AgAuSc, film with its surfaces parallel to the (110) planes, around 7 Å in thickness | WC | work function: 4.15 eV
ZnRu2YLa in Cm, Hf_Y, 1-in-6 replacement | r2SCAN | a: 9.348 Å | unit-cell parameter b: 5.717 Å | cell parameter along the c axis: 4.301 Å | avg. dopant–NN distance (15 neighbors): 3.224 Å | lattice volume change on a per-atom basis: -1.135 %
Sr2Pt2In in C2/c, (010) surface, 8.9 Å film | vdW-DF2 (remark: doubtful: it includes the strain energy of another functional's geometry) | surface energy σ: 0.99 J m-2
Cu6CaSb4 in P3, Va_Sb⁰ (9-fold site), cell size N_atoms = 33 | r2SCAN | average outward displacement of the defect's nearest neighbors: 0.135 Å | maximum host-atom displacement Δr_max: 0.252 Å
Pb7Se3Te4 in P1, Va_Te⁰ (site 3 of 4), cell size N_atoms = 42 | HSE06 | average outward displacement of the defect's nearest neighbors: -0.141 Å | maximum host-atom displacement Δr_max: 0.473 Å
VTlK2Se4 (001) in I-42m, film 11.4 angstroms in thickness | BEEF-vdW | E_vac − E_CBM: 4.58 eV
AuSrAs (110) in I4_1md, film 7.7 angstroms in thickness | HSE06 (remark: doubtful: it includes the strain energy of another functional's geometry) | surface energy σ: 0.57 J m-2
CuNiMg2 (110) in Fm-3m, film 8.7 angstroms in thickness | LDA (VWN) (remark: doubtful: it includes the strain energy of another functional's geometry) | surface energy σ: 1.26 J m-2